DFT results

r2SCAN with HSE06 band edges run on zinc-blende CdS (space group F-43m, cubic), Er dopant on a Cd site, under the most favourable growth conditions for the dopant, Δμ_Er = -3.51 eV and Δμ_Cd = 0 eV relative to the elemental phases (remark: the guest's 4f shell is frozen; not checked against measurements) finished: formation energy (charge +1, Fermi level at VBM) = -0.93 eV, defect formation enthalpy with the Fermi energy at midgap = 0.12 eV
r2SCAN with HSE06 band edges run on monoclinic ordered In0.125Al0.875N (space group Cm, monoclinic), La dopant on an Al site, chemically ordered alloy, host site 2a with 4-fold N coordination, d_avg = 1.91 Å, μ_La = -2.89 eV and μ_Al = -3.06 eV vs. the elements (remark: not converged with the cell's size; not checked against measurements) finished: formation energy (charge +1, Fermi level at VBM) = 1.62 eV, formation energy (charge 0, Fermi level at VBM) = 2.28 eV, formation energy (charge -1, Fermi level at VBM) = 7.50 eV, defect formation enthalpy with the Fermi energy at midgap = 2.28 eV